We ran PBEsol ΔSCF on r2SCAN geometries on an O atom (bonded to 3 Hf at 2.08 to 2.21 Å; 2.0 Å from the defect's centre; 5.0 Å into the amorphous HfO2 from the electrode's outer plane) at an O vacancy (4.2 Å into the amorphous HfO2 from the electrode's outer plane) in a stack of amorphous HfO₂ layer between (001)-oriented TiN electrodes with an additional 5.2 oxygen atoms per square nanometre (remark: atoms' shifts narrowly missed their lab check; one small model of the interface; the stack has a lower, rebuilt form; includes a wider rearrangement of the stack; the shift's zero is unsure by a few tenths of an eV) and found that its ΔBE(O 1s) vs. the defect-free a-HfO₂ average at 3–5.5 Å from the metal is 0.08 eV, its O 1s initial-state BE shift relative to the average for atoms between 3 and 5.5 Å from the metal in pristine amorphous HfO₂ is 0.07 eV and its final-state relaxation contribution to the O 1s BE shift relative to the average for atoms 3 to 5.5 Å from the metal in pristine amorphous HfO₂ is 0.01 eV.
When an O atom (neighbours Ga at 1.89 Å (which has 5 O), Zn at 2.20 Å (4 O), In at 2.20 Å (6 O), In at 2.21 Å (5 O), Zn at 2.47 Å (4 O); 2.78 Å from the defect) at an O vacancy holding one H (charge +1; as H on metal; the missing O was bonded to 2 In and 2 Zn; nearest metals Zn at 1.7 Å, Zn at 2.0 Å, In at 2.1 Å, In at 3.0 Å and In at 3.5 Å) in a-InGaZnO₄ cooled at a rate of 270 × 10¹² K/s is calculated with HSE06 ΔSCF on r2SCAN geometries (remark: not checked against measurements; a learned potential made the glass; without the cell's charged background, about 0.2 eV higher per unit of positive charge), the ΔBE(O 1s) relative to the O mean in the defect-free film is 0.33 eV.
When an O atom (bonded to 2 Al at 1.82 to 1.83 Å and 1 Ga at 1.90 Å; 0.9 Å into the amorphous Al2SiO5 from the interface at the Ga face (0001) of GaN) in a stack of GaN(0001) with an overlayer of Al₂SiO₅ is calculated with HSE06 ΔSCF (remark: atoms' shifts narrowly missed their lab check; one small model of the interface), the O 1s BE shift (reference: mean peak position inside the amorphous Al₂SiO₅ film) is -0.43 eV.
We ran LAK ΔSCF on r2SCAN geometries on an O atom (of a hydroxyl; neighbours Ga at 1.92 Å (which has 5 O), In at 2.14 Å (6 O), In at 2.25 Å (6 O); H at 1.021 Å; 1.02 Å from the defect) at interstitial H (charge +1; as a hydroxyl; nearest metals Ga at 2.4 Å, In at 2.5 Å, Ga at 2.5 Å, In at 2.5 Å and In at 2.6 Å) in a-In-Ga-O (cation ratio In:Ga = 3:1) (remark: a learned potential made the glass; the structure isn't a minimum in HSE06; without the cell's charged background, about 0.2 eV higher per unit of positive charge) and found that its ΔBE(O 1s) relative to the O mean in the defect-free film is 1.39 eV.
When a calcium-on-indium substitution in c-In₂O₃ (charge -1, on the In site with 6 O at 2.18 Å, atom: O with 3 In at 2.09 to 2.20 Å and 1 Ca at 2.31 Å, 2.3 Å from the defect) is calculated with r2SCAN ΔSCF (remark: such values missed their lab check), the O 1s BE shift vs. pristine crystal is -0.68 eV, the O 1s BE shift due to initial-state effects, relative to the perfect lattice is -0.80 eV and the core-hole screening component of the oxygen 1s XPS chemical shift vs. the defect-free crystal is 0.12 eV.
When an O atom (neighbours Ga at 1.89 Å (which has 4 O), Ga at 1.92 Å (3 O), Ga at 1.98 Å (5 O); 2.08 Å from the defect) at an O vacancy holding one H (charge -1; as H on metal; the missing O was bonded to 3 Ga; nearest metals Ga at 1.4 Å, Zn at 2.0 Å, Ga at 2.3 Å, Zn at 3.0 Å and Ga at 3.2 Å) in amorphous In-Ga-Zn oxide (In:Ga:Zn = 1:2:1) is calculated with LAK ΔSCF on r2SCAN geometries (remark: not checked against measurements; a learned potential made the glass; metals trap two of the electrons, and in HSE06 such forms are almost never as stable as charge +1; without the cell's charged background, about 0.2 eV higher per unit of positive charge), the ΔBE(O 1s) relative to the O mean in the defect-free film is 0.31 eV.
When a boron-on-germanium substitution complexed with oxygen at an interstitial site in zincblende SiGe (an ordered alloy, charge -1, atom: O with 1 B at 1.41 Å and 1 Si at 1.59 Å, part of the defect) is calculated with PBEsol ΔSCF on r2SCAN geometries (remark: such values missed their lab check; one k-point can split like atoms by about 0.3 eV), the ΔEB(O 1s) relative to O_i (q = 0) is 0.25 eV.
When an O atom (neighbours Ga at 1.86 Å (which has 4 O), Ga at 1.96 Å (5 O), Ga at 2.17 Å (5 O), In at 2.28 Å (7 O)) in a-In-Ga-O (cation ratio In:Ga = 1:2) (defect-free, melt-quenched sample 1) is calculated with HSE06 ΔSCF on r2SCAN geometries (remark: not checked against measurements; a learned potential made the glass), the ΔBE(O 1s) relative to the O mean in the defect-free film is 0.13 eV.
When an O atom (bonded to 3 Hf at 2.05 to 2.22 Å; 7.6 Å into the amorphous HfSiO4 from the interface) in a stack of HfSiO₄ film on the Si(001) substrate is calculated with PBEsol ΔSCF on HSE06 geometries (remark: atoms' shifts narrowly missed their lab check; one small model of the interface), the O 1s BE shift (reference: mean peak position inside the amorphous HfSiO₄ film) is -0.50 eV, the initial-state component of the oxygen 1s chemical shift from the mean peak position inside the amorphous HfSiO₄ is 0.14 eV and the screening contribution to the O 1s binding energy shift relative to the average in the amorphous HfSiO₄ interior is -0.64 eV.
We ran PBEsol ΔSCF on HSE06 geometries on an O atom (bonded to 4 Hf at 2.07 to 2.42 Å; 4.0 Å from the defect's centre; 2.9 Å into the amorphous HfO2 from the interface) at a Si dangling bond (backed by three Si) with Sb in place of the Si (charge 0; 0.3 Å into the Si from the interface) in a stack of HfO2 on Si(001) (remark: atoms' shifts narrowly missed their lab check; one small model of the interface) and found that its O 1s core-level shift relative to the same atom in the defect-free structure is -0.06 eV, its initial-state component of the O 1s CLS vs. the same atom in the defect-free cell is -0.03 eV and its O 1s ΔBE, final-state part (with defect minus without, same atom) is -0.03 eV.
We ran r2SCAN ΔSCF on an O atom (neighbours Zn at 1.98 Å (which has 4 O), Zn at 2.02 Å (4 O), In at 2.18 Å (6 O), In at 2.23 Å (6 O); 3.78 Å from the defect) at an O vacancy holding one H (charge +1; as H on metal; the missing O was bonded to 4 Zn; nearest metals Zn at 1.9 Å, Zn at 2.0 Å, Zn at 2.0 Å, Zn at 2.8 Å and Zn at 3.1 Å) in amorphous In-Zn oxide (In:Zn = 1:5) (remark: not checked against measurements; a learned potential made the glass; without the cell's charged background, about 0.2 eV higher per unit of positive charge) and found that its ΔBE(O 1s) relative to the O mean in the defect-free film is -0.10 eV.
We ran LAK ΔSCF on r2SCAN geometries on an O atom (neighbours Ga at 1.90 Å (which has 5 O), In at 2.04 Å (5 O), In at 2.20 Å (6 O)) in amorphous In-Ga-Zn oxide (In:Ga:Zn = 3:1:2) (defect-free, quenched sample 2) (remark: not checked against measurements; a learned potential made the glass) and found that its ΔBE(O 1s) relative to the O mean in the defect-free film is -0.15 eV.
When a lead-on-aluminum substitution in sapphire (Al₂O₃) (charge +1, atom: O with 3 Al at 1.84 to 2.00 Å and 1 Pb at 2.03 Å, 2.0 Å from the defect) is calculated with r2SCAN ΔSCF (remark: such values missed their lab check), the O 1s BE shift vs. pristine crystal is 0.69 eV, the O 1s BE shift due to initial-state effects, relative to the perfect lattice is 1.31 eV and the core-hole screening component of the oxygen 1s XPS chemical shift vs. the defect-free crystal is -0.62 eV.
When an O atom (bonded to 2 Si at 1.64 to 1.71 Å with an angle of 134°; 2.8 Å from the defect's centre; 2.1 Å into the Si from the interface) at a regular Si-Si bond with added H (charge +1; 1.9 Å into the Si from the interface) in a stack of atomistic model 2 of SiO₂ on the (001) surface of silicon is calculated with HSE06 ΔSCF (remark: atoms' shifts narrowly missed their lab check; one small model of the interface), the O 1s core-level shift relative to the same atom in the defect-free structure is 0.75 eV.
We ran r2SCAN ΔSCF on r2SCAN+rVV10 geometries on an O atom (bonded to C and Si) of intact adsorbed Si(OEt)4 on bare NiAl(110) surface (adsorbate coverage of 1.08 per nm²) (remark: not checked against measurements; partly dissociated, with a bond stretched by over 18%; the hole is probably overscreened in this small cell) and found that its core-level O 1s binding-energy shift (relative to O bonded to C and Si in gaseous Si(OEt)4, after adding the adsorbate-free surface's work function) is -0.56 eV and its final-state (screening) part of the O 1s shift (relative to O bonded to C and Si in gaseous Si(OEt)4, after adding the adsorbate-free surface's work function) is -1.80 eV.
When an O atom (bonded to H and O; donating an H bond to N) of intact adsorbed H2O2 on bare TiN(100) surface (adsorbate coverage of 0.86 per nm²) is calculated with PBEsol ΔSCF on r2SCAN+rVV10 geometries (remark: not checked against measurements; at best metastable, as a reacted form is lower), the O 1s core-level shift (CLS) referenced to gas-phase H₂O₂ (O bonded to H and O) after addition of the adsorbate-free substrate's work function is -5.89 eV.
We ran HSE06 ΔSCF on r2SCAN geometries on an O atom (neighbours Ga at 1.78 Å (which has 4 O), Ga at 1.79 Å (5 O); 2.93 Å from the defect) at an O vacancy (charge 0; the missing O was bonded to 3 Ga; nearest metals Ga at 1.4 Å, Ga at 1.5 Å, Ga at 2.1 Å, Ga at 3.2 Å and Ga at 3.3 Å) in a-Ga-Zn-O (cation ratio Ga:Zn = 5:1) (remark: not checked against measurements; a learned potential made the glass) and found that its ΔBE(O 1s) relative to the O mean in the defect-free film is -1.37 eV.
When an O atom (bonded to Mo; accepting an H bond from O) of intact adsorbed MoO2Cl2 on hydroxylated monoclinic ZrO2(-111), with 4.5 bridging OH per nm² (coverage 0.75 per nm²) is calculated with HSE06 ΔSCF on r2SCAN+rVV10 geometries (remark: not checked against measurements; a bond of the surface opens), the chemical shift ΔEb of the oxygen 1s binding energy relative to oxygen bonded to molybdenum in MoO₂Cl₂ vapour is -2.70 eV.
We ran r2SCAN ΔSCF on r2SCAN+rVV10 geometries on an O atom (in C3H11HfO6Ti; bonded to H and Hf; one of 2 alike) of the adsorbed product of the step Hf-O-H* + Ti(OMe)4 → Hf-O-Ti(OMe)3* + MeOH (earlier: HfCl4 binds at O-H and loses Cl as HCl, then H2O replaces the grafted group's Cl with OH, releasing HCl (three times)) on SiO₂(101) (α-cristobalite, single SiOH: 4.9 nm⁻²) (adsorbate coverage of 0.61 per nm²) (remark: not checked against measurements; the product may have lower forms) and found that its shift in O 1s core ionisation energy relative to oxygen attached to 2 H in H₂O gas is -2.47 eV, its initial-state component of the O 1s binding energy shift with respect to O coordinated by 2 H atoms in gaseous H₂O is 0.03 eV and its final-state component ΔE_final of the O 1s shift from O bonded to 2 H in H₂O gas is -2.50 eV.
When an O atom (bonded to 4 Al at 1.80 to 2.07 Å; 4.6 Å into the amorphous Al2O3 from the interface) in a stack of a-Al₂O₃-coated a-InGa₃Zn₂O₈ is calculated with r2SCAN ΔSCF on HSE06 geometries (remark: atoms' shifts narrowly missed their lab check; one small model of the interface; includes this model's interface dipole), the O 1s BE shift (reference: mean peak position inside the amorphous InGa₃Zn₂O₈ film) is 0.65 eV.
We ran LAK ΔSCF on r2SCAN geometries on an O atom (of a hydroxyl; neighbours Zn at 2.02 Å (which has 4 O), Zn at 2.13 Å (5 O), In at 2.24 Å (6 O); H at 0.982 Å; 0.98 Å from the defect) at interstitial H (charge +1; as a hydroxyl; nearest metals Zn at 2.3 Å, In at 2.6 Å, In at 2.6 Å, Zn at 2.6 Å and In at 2.9 Å) in a-In-Zn-O (cation ratio In:Zn = 2:1) (remark: a learned potential made the glass; without the cell's charged background, about 0.2 eV higher per unit of positive charge) and found that its ΔBE(O 1s) relative to the O mean in the defect-free film is 1.81 eV.
When an O atom (neighbours In at 2.01 Å (which has 4 O), In at 2.09 Å (5 O), In at 2.12 Å (5 O)) in amorphous indium gallium zinc oxide with an atomic ratio of In:Ga:Zn = 2:1:1 (defect-free, melt-quenched sample 1) is calculated with r2SCAN ΔSCF (remark: not checked against measurements; a learned potential made the glass), the ΔBE(O 1s) relative to the O mean in the defect-free film is -0.10 eV.
We ran PBEsol ΔSCF on r2SCAN geometries on carbon at a substitutional site complexed with oxygen at an interstitial site in diamond-cubic Ge (at the measured lattice, charge 0, atom: O with 2 Ge at 1.77 to 1.80 Å, part of the defect) (remark: such values missed their lab check; one k-point can split like atoms by about 0.3 eV) and found that its ΔEB(O 1s) relative to O_i (q = 0) is 0.09 eV.
We ran HSE06 ΔSCF on an O atom (bonded to 3 Hf at 2.10 to 2.21 Å; 5.5 Å into the amorphous HfO2 from the interface) in a stack of overlayer of HfO₂ on (001)-oriented InP terminated by indium atoms (remark: atoms' shifts narrowly missed their lab check; one small model of the interface) and found that its O 1s BE shift (reference: mean peak position inside the amorphous HfO₂ film) is -0.28 eV.
We ran r2SCAN ΔSCF on HSE06 geometries on an O atom (bonded to 3 Hf at 1.99 to 2.14 Å; 5.3 Å into the amorphous HfO2 from the interface) in a stack of a-HfO₂-coated a-In₂O₃ (remark: atoms' shifts narrowly missed their lab check; one small model of the interface; includes this model's interface dipole) and found that its O 1s BE shift (reference: mean peak position inside the amorphous In₂O₃ film) is 0.50 eV.
We ran HSE06 ΔSCF on r2SCAN geometries on Si on Ge's site in alpha-quartz GeO2 in P3121 (charge 0, atom: O with 1 Si at 1.63 Å and 1 Ge at 1.74 Å, 1.6 Å from the defect) (remark: such values missed their lab check) and found that its O 1s BE shift vs. pristine crystal is 0.11 eV.
We ran LAK ΔSCF on r2SCAN geometries on an O atom (neighbours In at 2.07 Å (which has 5 O), In at 2.07 Å (5 O), In at 2.12 Å (5 O); 2.74 Å from the defect) at an O vacancy (charge +2; the missing O was bonded to 1 In, 1 Ga and 1 Zn; nearest metals Zn at 2.4 Å, Ga at 2.7 Å, In at 2.8 Å, Zn at 3.2 Å and Zn at 3.3 Å) in amorphous In-Ga-Zn oxide (In:Ga:Zn = 5:1:6) (remark: not checked against measurements; a learned potential made the glass; without the cell's charged background, about 0.2 eV higher per unit of positive charge) and found that its ΔBE(O 1s) relative to the O mean in the defect-free film is -0.06 eV.
When an O atom (neighbours Zn at 2.00 Å (which has 5 O), In at 2.10 Å (4 O), In at 2.30 Å (5 O), In at 2.31 Å (5 O); 2.6 Å from the defect) at an O vacancy (charge 0; the missing O was bonded to 1 In, 1 Ga and 1 Zn; nearest metals Ga at 1.6 Å, Zn at 1.7 Å, In at 2.3 Å, In at 3.0 Å and Zn at 3.1 Å) in amorphous In-Ga-Zn oxide (In:Ga:Zn = 4:2:3) is calculated with LAK ΔSCF on r2SCAN geometries (remark: not checked against measurements; a learned potential made the glass), the ΔBE(O 1s) relative to the O mean in the defect-free film is -0.04 eV.
When Al on Si's site next to O on N's site in β-Si3N4 in P63/m (charge 0, on the N site with 3 Si at 1.73 Å, atom: O with 2 Si at 1.74 Å and 1 Al at 1.89 Å, part of the defect) is calculated with HSE06 ΔSCF on r2SCAN geometries (remark: such values missed their lab check), the O 1s core-level binding energy shift relative to substitutional O on the N site in charge state +1 is -0.97 eV.
We ran HSE06 ΔSCF on an O atom (bonded to 2 Al at 1.75 to 1.91 Å and 1 Ga at 2.00 Å; 4.4 Å from the defect's centre; 2.5 Å into the amorphous Al2O3 from the interface) at an As vacancy (charge +1; 1.9 Å into the In0.5Ga0.5As from the interface) in a stack of Al₂O₃/In₀.₅Ga₀.₅As(001) with the substrate ending in a cation plane (remark: atoms' shifts narrowly missed their lab check; one small model of the interface; the alloy is an ordered stand-in) and found that its O 1s core-level shift with respect to the mean binding energy in the interior of a-Al₂O₃ without the defect is -0.58 eV.
When Si on Ga's site in β-Ga2O3 in C2/m (charge +1, on the Ga site with 4 O at 1.84 to 1.87 Å, atom: O with 1 Si at 1.66 Å and 1 Ga at 2.07 Å, 1.7 Å from the defect) is calculated with r2SCAN ΔSCF (remark: such values missed their lab check), the O 1s BE shift referenced to the same crystallographic site in the pristine host is 0.71 eV, the ΔEB(O 1s) relative to the perfect-crystal O site average is 0.81 eV, the initial-state component of the oxygen 1s XPS chemical shift, referenced to the same crystallographic site in the defect-free host is 0.40 eV and the core-hole screening component of the oxygen 1s XPS chemical shift vs. the same crystallographic site in the defect-free crystal is 0.31 eV.
When the O atom (of those within 4 Å) whose 1s level changes most at interstitial H (charge -1) in amorphous indium gallium zinc oxide with an atomic ratio of In:Ga:Zn = 1:4:1 is calculated with LAK ΔSCF on r2SCAN geometries (remark: not checked against measurements; a learned potential made the glass; without the cell's charged background, about 0.2 eV higher per unit of positive charge; some sites include a lasting rearrangement of the glass; most sites probably have a lower form), the O 1s core-level shift (CLS) averaged over 8 sites and referenced to the mean O binding energy in the defect-free film is -0.52 eV, the lowest O 1s core-level shift among 8 sites, relative to the mean O 1s binding energy of the defect-free film is -1.07 eV and the highest O 1s core-level shift among 8 sites, relative to the mean O 1s binding energy of the defect-free film is 0.28 eV.